Within ensemble Monte Carlo (on r2SCAN's valleys corrected by HSE06), K3InP2 (Ibam) (bands: hse06, direction: fastest, kelvin: 300, field: 100, length: 50) is found to have an electron v_avg from x = 0 to 50 nm under an applied field of 100 kV/cm of 1.79 10⁷ cm/s and a MC-simulated electron mobility μn along the applied field of 230 cm2/V·s.

Within ensemble Monte Carlo (on r2SCAN's valleys corrected by HSE06), MgInAlS4 (I-4) (bands: hse06, direction: fastest, kelvin: 300, field: 100, length: 50) is found to have an electron v_avg from x = 0 to 50 nm under an applied field of 100 kV/cm of 1.18 10⁷ cm/s and a MC-simulated electron mobility μn along the applied field of 220 cm2/V·s.

wurtzite ZnSe (P63mc) (bands: hse06, direction: fastest, kelvin: 300, field: 100, length: 50, alpha: 0.77) was studied in ensemble Monte Carlo (on r2SCAN's valleys corrected by HSE06, with an input set by hand) (remark: with an input chosen by hand), where its electron v_avg from x = 0 to 50 nm under an applied field of 100 kV/cm equals 3.46 10⁷ cm/s and its MC-simulated electron mobility μn along the applied field equals 890 cm2/V·s.

CdInGaSnP4 (I-4) was studied in ensemble Monte Carlo (on r2SCAN's valleys corrected by HSE06), where its electron v_avg from x = 0 to 50 nm under an applied field of 100 kV/cm equals 4.56 10⁷ cm/s and its electron drift velocity vd at E = 100 kV/cm equals 0.89 10⁷ cm/s.

CaMgTe2 (R-3m) (bands: hse06, direction: fastest, kelvin: 300, field: 100, length: 50) was studied in ensemble Monte Carlo (on r2SCAN's valleys corrected by HSE06), where its electron v_avg from x = 0 to 50 nm under an applied field of 100 kV/cm equals 1.32 10⁷ cm/s and its MC-simulated electron mobility μn along the applied field equals 250 cm2/V·s.

AgHgZnInSeS3 (P1) (bands: hse06, direction: fastest, kelvin: 300, field: 100, length: 50) was studied in ensemble Monte Carlo (on r2SCAN's valleys corrected by HSE06), where its electron v_avg from x = 0 to 50 nm under an applied field of 100 kV/cm equals 3.24 10⁷ cm/s and its MC-simulated electron mobility μn along the applied field equals 740 cm2/V·s.

HgZn2Se3 (I-4m2) (bands: hse06, direction: fastest, kelvin: 300, field: 100, length: 50) was studied in ensemble Monte Carlo (on r2SCAN's valleys corrected by HSE06), where its electron v_avg from x = 0 to 50 nm under an applied field of 100 kV/cm equals 4.10 10⁷ cm/s and its MC-simulated electron mobility μn along the applied field equals 1100 cm2/V·s.

K4In3GaP4 (Pm) (bands: hse06, direction: fastest, kelvin: 300, field: 100, length: 50) was studied in ensemble Monte Carlo (on r2SCAN's valleys corrected by HSE06) (remark: with couplings borrowed from higher states), where its electron v_avg from x = 0 to 50 nm under an applied field of 100 kV/cm equals 1.35 10⁷ cm/s and its MC-simulated electron mobility μn along the applied field equals 240 cm2/V·s.

Cd2InAsS2 (Cmc21) (bands: hse06, direction: fastest, kelvin: 300, field: 100, length: 50) was studied in ensemble Monte Carlo (on r2SCAN's valleys corrected by HSE06), where its electron v_avg from x = 0 to 50 nm under an applied field of 100 kV/cm equals 3.98 10⁷ cm/s and its MC-simulated electron mobility μn along the applied field equals 1400 cm2/V·s.

Within ensemble Monte Carlo (on r2SCAN's valleys corrected by HSE06, with an input set by hand), InAlSe3 (Cm) (bands: hse06, direction: fastest, kelvin: 300, field: 100, length: 50, height: 0.8) (remark: with an input chosen by hand) is found to have an electron v_avg from x = 0 to 50 nm under an applied field of 100 kV/cm of 2.39 10⁷ cm/s and a MC-simulated electron mobility μn along the applied field of 430 cm2/V·s.

zinc-blende InP (F-43m) was studied in ensemble Monte Carlo (on r2SCAN's valleys corrected by HSE06), where its electron v_avg from x = 0 to 50 nm under an applied field of 100 kV/cm equals 4.66 10⁷ cm/s and its electron drift velocity vd at E = 100 kV/cm equals 0.93 10⁷ cm/s.

Within ensemble Monte Carlo (on r2SCAN's valleys corrected by HSE06), BaCdOS (P63mc) (bands: hse06, direction: fastest, kelvin: 300, field: 100, length: 50) is found to have an electron v_avg from x = 0 to 50 nm under an applied field of 100 kV/cm of 1.14 10⁷ cm/s and a MC-simulated electron mobility μn along the applied field of 170 cm2/V·s.

Within ensemble Monte Carlo (on r2SCAN's valleys corrected by HSE06), zinc-blende CdTe (F-43m) (bands: hse06, direction: fastest, kelvin: 300, field: 100, length: 50) is found to have an electron v_avg from x = 0 to 50 nm under an applied field of 100 kV/cm of 4.26 10⁷ cm/s and a MC-simulated electron mobility μn along the applied field of 1400 cm2/V·s.

Within ensemble Monte Carlo (on r2SCAN's valleys corrected by HSE06), ordered Hg0.5Zn0.5S (I-42d) (bands: hse06, direction: fastest, kelvin: 300, field: 100, length: 50) is found to have an electron v_avg from x = 0 to 50 nm under an applied field of 100 kV/cm of 2.73 10⁷ cm/s and a MC-simulated electron mobility μn along the applied field of 550 cm2/V·s.

AgAlSnSe4 (I-4) (bands: hse06, direction: fastest, kelvin: 300, field: 100, length: 50) was studied in ensemble Monte Carlo (on r2SCAN's valleys corrected by HSE06), where its electron v_avg from x = 0 to 50 nm under an applied field of 100 kV/cm equals 1.65 10⁷ cm/s and its MC-simulated electron mobility μn along the applied field equals 580 cm2/V·s.

Within ensemble Monte Carlo (on r2SCAN's valleys corrected by HSE06, with an input set by hand), LiHgGaTe3 (C2221) (bands: hse06, direction: fastest, kelvin: 300, field: 100, length: 50, height: 0.8) (remark: with an input chosen by hand) is found to have an electron v_avg from x = 0 to 50 nm under an applied field of 100 kV/cm of 3.03 10⁷ cm/s and a MC-simulated electron mobility μn along the applied field of 640 cm2/V·s.